Task: estimate the ωB97X-D3(BJ) result for the gas-phase reaction WF6 + Si(OOH)(OSiH3)3 → W(OOSi(OSiH3)3)F5 + HF (second reactant: a molecular model of a hydroperoxide; surface modeled: silica).
Answer: ΔrS(298 K, 1 bar) -27.0 J/(mol K) and ΔZPE of reaction -7.9 kJ mol⁻¹

Q: What does LAK ΔSCF on r²SCAN geometries give for a Zn atom (neighbours O at 1.84, 1.86 and 1.89 Å; nearest metal Zn at 2.71 Å; 2.8 Å from the defect) at an O vacancy (charge +2; the missing O was bonded to 1 Ga and 2 Zn; nearest metals Ga at 2.5 Å, Zn at 2.8 Å, Zn at 2.9 Å, In at 3.0 Å and Ga at 3.7 Å) in a-InGaZnO4 at a low density of 4.75 g/cm³ (remark: not checked against measurements; a learned potential made the glass; without the cell's charged background, about 0.2 eV higher per unit of positive charge)?
A: The Zn 2p XPS binding energy shift vs. the mean over Zn atoms in the defect-free film is 0.89 eV.

Task: estimate the r²SCAN with semicore states result for an In atom (bonded to 6 O at 2.12 to 2.27 Å) in amorphous multicomponent oxide with In, Ga and Zn cations in a mole ratio of 3:2:1 (defect-free, quenched sample 2) (remark: such values missed their lab check, which had only other elements; a learned potential made the glass).
Answer: ¹¹⁵In quadrupolar coupling constant C_Q 169 MHz

Q: What does B2GP-PLYP-D3(BJ)//ωB97X-D3(BJ) give for the dissociation of gaseous CrO(OH) into CrO and OH (remark: not checked against measurements; spin-contaminated)?
A: The BDE(0 K) is 5.01 eV.

Task: estimate the DFT-r2SCAN result for the H-decorated Σ13 [-111](431) symmetrical tilt boundary in fcc copper (1.02 solute atoms per nm²) (remark: this method missed its lab check).
Answer: E_seg at the most stable site (reference: most stable site in bulk Cu, negative = bound) -0.20 eV

Q: What does detailed balance with unit sticking on optB88-vdW//rev-vdW-DF2 give for IrCp(CO)2 adsorbed on Ir(111) (remark: the same calculation in rev-vdW-DF2 missed its lab check on binding energies)?
A: The lg(k_des/s⁻¹) at T = 200 °C is -17.4, the lg(k_des/s⁻¹) at T = 300 °C is -11.0 and the lg(k_des/s⁻¹) at T = 400 °C is -6.6.

Q: What does ωB97X-D3(BJ) give for the product complex of the gas-phase ligand exchange MoO2I2 + AlH(CH3)2 → MoH(O)2I + Al(CH3)2I (singlet)?
A: The entropy change from the isolated reactants at 298 K and 1 bar is -175.9 J/(mol K), the length of the additional O-Al bond between the two reactants is 1.81 angstrom, the O–Al Mayer BO (additional inter-reactant bond) is 0.72 and the sum of Hirshfeld charges on the atoms of the first reactant is -0.03 e.

Q: What does transition-state theory on r²SCAN+rVV10 give for the reaction [C4H3S]* + Ru(tmm)(CO)3 → [C4H3S]Ru(tmm)(CO)2* + CO (Ru(tmm)(CO)3 = tricarbonyl(trimethylenemethane)ruthenium) at a full inhibitor layer of thiophene (bound by thiophene → C4H3S* + ½ H2; 3.9 per nm²), less one molecule per cell, on pristine (100) surface of TiN (1.78 nm² cell, gas at 10 Pa) (remark: not checked against measurements; other bonds change too; with estimated vibrations)?
A: The Arrhenius activation energy of the gaseous product's desorption step, 250 °C is 0.45 eV, the log10(A_des / s⁻¹) for the gaseous product at 250 °C is 13.9 and the decadic logarithm of the rate constant for release of the gaseous product from the surface in s⁻¹ at 250 °C is 9.6.

Q: What does ωB97X-D3(BJ) give for the reactant-side complex (gas-phase silylation, InCl3 + SiHCl3 → In(SiCl3)Cl2 + HCl) (singlet)?
A: The distance between the In and Cl atoms whose bond is broken in the reaction is 2.31 angstrom, the MBO(In–Cl) for the bond broken during the reaction is 0.99, the distance between the H and Si atoms whose bond is broken in the reaction is 1.46 angstrom, the MBO(H–Si) for the bond broken during the reaction is 0.93, the distance between the In and Si atoms that become bonded in the reaction is 3.65 angstrom and the Mayer bond order (MBO) of the In–Si bond created during the reaction is 0.02.

Q: What does RPBE on rescaled rev-vdW-DF2 geometries give for outward diffusion of C at the Ru/Si-terminated CsCl-type RuSi(110) surface (1.4 C atoms/nm², from its most stable site 2.15 to 4.3 Å deep to that up to 2.15 Å deep) (remark: not checked against measurements)?
A: The overall energy barrier without zero-point correction is 1.81 eV.

Q: What does DFT (LDA) give for polar o-phase (Pca21) ZrO2 containing uncompensated O vacancies at a site concentration of 1.56% ((111) film at +2% biaxial strain, Zr32O63 cell) (remark: not checked against measurements)?
A: The average low-frequency dielectric constant at constant strain is 26.9, the through-thickness static dielectric constant at fixed strain is 26.0, the mean electronic dielectric constant is 5.79, the κ along the long axis a (static, fixed strain) is 22.7, the constant-strain static dielectric constant, b-axis component is 29.2 and the κ along the polar axis c (static, fixed strain) is 28.9.

Task: estimate the rev-vdW-DF2 on r²SCAN+rVV10 geometries result for the reaction Zr-O + HF → Zr-F + H-O of one molecule with one Zr-O bond in a-Zr2Al2O7 (at one 2.12 Å bond picked for a low transition state, with the attacked Zr bonded to 6 O, and the leaving O to 2 Al and 1 Zr at angles of 108° and 130° to the bond) (remark: the same calculation in r2SCAN+rVV10 missed its lab check on reaction energies; a learned potential made the glass; other bonds change too; the search is unsure in glasses with a metal; the molecule falls apart with no barrier; the attacked bond doesn't fully break).
Answer: net reaction energy E_rxn (reference: molecule in vacuum and empty glass matrix, negative values favorable) -0.81 eV

Q: What does DFT (LDA) give for a (110) superlattice of rutile TiO2 and SnO2 (1 and 1 cation planes in turn, stress-free, space group Pm) (remark: not checked against measurements)?
A: The calculated E_gap is 2.0 eV.

Q: What does PBEsol on r²SCAN geometries give for C on O's site (2.1 Å into the amorphous HfO2 from the electrode's outer plane; nearest its centre are C at 0.0 Å, Ti at 1.9 Å and Hf at 2.0 Å) in a stack of a-HfO2/a-SiO2 between TiN(001) electrodes with 1.7 extra O atoms per nm² (remark: atoms' shifts narrowly missed their lab check; one small model of the interface; includes a wider rearrangement of the stack)?
A: The change in initial-state O 1s binding energy caused by the defect at one atom 3.4 Å from its centre is 0.04 eV, the change in initial-state Hf 4f binding energy caused by the defect at one atom 3.6 Å from its centre is -0.07 eV and the change in initial-state Ti 2p binding energy caused by the defect at one atom 3.6 Å from its centre is 0.05 eV.

Task: estimate the PBE0-D3(BJ)/SMD//B3LYP-D4 result for H3PO4-induced Si–O scission in the SiH(SiH3)2-OH cluster model of silicon under aqueous conditions (3 further explicit waters, etchant at 1 mol/L, direct path with no adduct) (remark: this method missed its lab check).
Answer: Gibbs free energy barrier at 25 °C (largest rise from the reactants or any preceding minimum) 56.5 kJ mol⁻¹ and log10 of the Eyring rate constant per bond (s⁻¹) at 25 °C and 1 M etchant 2.9

Q: What does HISS give for zinc substituting for lanthanum (Zn_La) in hexagonal La2O3 in P-3m1 (net spin 3 μB at charge +2 and 2 μB at charge +1) (remark: the same atoms are lower as another defect; the spin is unsure; the host also self-traps holes; such values missed their lab check)?
A: The vertical photoionisation energy for hole release from charge state +2 is 2.30 eV.

Q: What does PBEsol + Boltzmann transport with a constant mean free path give for Rh2P in Fm-3m (r2SCAN structure) (remark: not checked against measurements)?
A: The transverse ordinary magnetoresistance Δρ/ρ0 (three-axis mean, B × mean free path = 100 T·nm) is 0.28 %, the transverse ordinary magnetoresistance Δρ/ρ0 (three-axis mean, B × mean free path = 1000 T·nm) is 13 %, the relative resistivity change from orbital motion in a longitudinal magnetic field, averaged over three axes at Bℓ = 100 T nm is 0.074 % and the relative resistivity change from orbital motion in a longitudinal magnetic field, averaged over three axes at Bℓ = 1000 T nm is 2.0 %.

Task: estimate the DD-RSH-CAM result for ruthenium substituting for aluminum (Ru_Al) in CuAu-ordered GaAlAs2 in P-4m2 (an ordered alloy) (remark: less sure for a partly filled d or f shell).
Answer: (1+/0) donor level above the valence band 0.81 eV, (1+/0) donor level below the conduction band 1.22 eV, (0/1−) acceptor level above the valence band 1.26 eV, (0/1−) acceptor level below the conduction band 0.77 eV, (1−/2−) double acceptor level above the valence band 1.66 eV and (1−/2−) double acceptor level below the conduction band 0.38 eV

Task: estimate the harmonic transition-state theory on RPBE//rev-vdW-DF2 result for the reaction CH3C* → CH3* + C* on Si-terminated TiSi(210) (axes b < c < a).
Answer: log10 of the forward rate coefficient in s⁻¹ at 200 °C -7.9, log10 of the forward rate coefficient in s⁻¹ at 300 °C -4.1 and log10 of the forward rate coefficient in s⁻¹ at 400 °C -1.4

Q: What does PBE0-D3(BJ) on r²SCAN+rVV10 geometries give for one Kr atom in amorphous Al2O3 (at one cell's lowest site, centred 2.33 Å from the nearest atom of the undisturbed glass, closest contact Kr to Al 2.75 Å) (remark: not checked against measurements; a learned potential made the glass)?
A: The E_sol (vs. free gas, < 0 if bound) is 1.16 eV.

Task: estimate the HSE06 on r²SCAN geometries result for a Ga atom (neighbours O at 1.84, 1.86, 1.89 and 1.97 Å; nearest metal Zn at 3.02 Å; 2.04 Å from the defect) at an O vacancy (charge +2; the missing O was bonded to 2 Ga and 1 Zn; nearest metals Ga at 1.9 Å, Ga at 2.0 Å, Zn at 2.2 Å, Zn at 3.1 Å and Ga at 3.2 Å) in a-Ga-Zn-O (cation ratio Ga:Zn = 1:1) (remark: such values missed their lab check; a learned potential made the glass).
Answer: NQCC C_Q for Ga-71 34.1 MHz and EFG tensor asymmetry 0.30

Q: What does r²SCAN + SOC give for YNiAl2 in Cmcm (r2SCAN structure, axes a < c < b)?
A: The average Fermi velocity is 5.53 ×10⁵ m/s.

Q: What does r²SCAN molecular dynamics give for the Si PKA in Si in Fd-3m (bonded to 4 Si, 144-atom cell at 0 K, kicked about 3° off [210], 38° from pointing at a bonded neighbour, on a line that passes 1.4 Å from the Si atom 3.6 Å ahead) (remark: not checked against measurements; may be too low, as the damage wasn't relaxed; from the kinematics of one head-on collision with a free atom)?
A: The minimum incident Xe ion energy to transfer the threshold displacement energy (any surviving defect) is 28.2 eV and the threshold electron energy for any lasting knock-on damage is 179 keV.

Q: What does DFT-r2SCAN give for hexagonal HfRuP (r2SCAN structure)?
A: The average Fermi velocity is 2.99 ×10⁵ m/s.

Q: What does B2GP-PLYP-D3(BJ)//ωB97X-D3(BJ) give for the gas-phase dissociative electron attachment e⁻ + MoF5(NHtBu) → MoF4(NHtBu) + F⁻ (remark: not checked against measurements)?
A: The minimum energy thermochemically required for the reaction at 0 K is -0.01 eV.

Task: estimate the r²SCAN+rVV10 result for a shorted MIM capacitor with a wurtzite GaN(0001) dielectric and Rh(111) electrodes (8 cation planes thick, fcc Rh strained to fit the film, abrupt single-domain model, planes counted from the interface that the polarization points away from) (remark: not checked against measurements).
Answer: average cation Bader charge in cation layer 1 1.60 e, average cation Bader charge in cation layer 2 1.62 e, average cation Bader charge in cation layer 3 1.62 e, average cation Bader charge in cation layer 4 1.62 e, average cation Bader charge in cation layer 5 1.62 e and average cation Bader charge in cation layer 6 1.62 e

Q: What does CCSD(T)//ωB97X-D3(BJ) give for the gas-phase dissociative electron attachment e⁻ + Te(tBu)F → TeF + tBu⁻ (remark: not checked against measurements)?
A: The minimum energy thermochemically required for the reaction at 0 K is 2.18 eV.

Q: What does harmonic transition-state theory on RPBE//rev-vdW-DF2 give for the reaction Ru(cymene)(chd)* → Ru(cyclo[C(C(CH3)2)CHCHC(CH3)CHCH])(chd)* + H* on Ru(0001) precovered with 0.6 cymene per nm² (1.59 nm² cell, chd: 1,3-cyclohexadiene, cymene: p-cymene) (remark: any barrier to entering the layer is left out; may be too fast, as any rise to the separated fragments isn't counted)?
A: The log10 of the reactive sticking coefficient at 300 °C, neglecting site blocking by the layer is -22.0.

Task: estimate the ωB97M-V/SMD//B3LYP-D4 result for the cleavage of the Si–O bond by aqueous OH⁻ in the Si(OSiH3)(OH)2-OSiH3 cluster model of SiO2 (3 further explicit waters, etchant at 1 mol/L, associative path) (remark: this method missed its lab check).
Answer: Gibbs free energy barrier at 25 °C (largest rise from the reactants or any preceding minimum) 53.6 kJ mol⁻¹, log10 of the Eyring rate constant per bond (s⁻¹) at 25 °C and 1 M etchant 3.4 and base-10 logarithm of the second-order rate constant per bond in L/(mol·s) from the Eyring equation at 25 °C and infinite dilution 6.0

Task: estimate the RPBE//rev-vdW-DF2 result for the reaction TaF5* + SiH3* → TaF4* + SiH3F* on Si-terminated TaSi2(10-12) (remark: this method puts whole depositions too far uphill).
Answer: ΔEr (each adsorbed species calculated separately) -0.25 eV

Task: estimate the DFT-HSE06 result for P on Si's site in Si2N2O in Cmc21 (in its lowest form at each charge) (remark: not checked against measurements).
Answer: relaxation volume at charge +1, Fermi level at the top of the valence band -7.8 Å³, ΔV_rel (q = +1, EF = EC) 1.5 Å³, sensitivity of the defect formation energy to biaxial tensile strain in the (001) plane, charge state +1, electron chemical potential at the VBM 121 meV/% and first derivative of the defect formation energy with respect to tensile strain, [100] uniaxial stress, q = +1, Fermi level pinned at the top of the valence band 58 meV/%

Task: estimate the RPBE//r²SCAN+rVV10 result for the reaction N-SiH3* + H → N-SiH2* + H2 (hydrogen abstraction by a radical; following N-H* + SiH3(NiPr2) → N-SiH3* + HNiPr2; the grafted Si is bonded to one NH of the surface) on (0001) surface of β-Si3N4 covered by 6.0 NH2 and 6.0 NH per nm² (1.50 nm² cell) (remark: not checked against measurements; no saddle was found).
Answer: energetic span δE, max(Ej − Ei) with state j after state i, desorption included 0.00 eV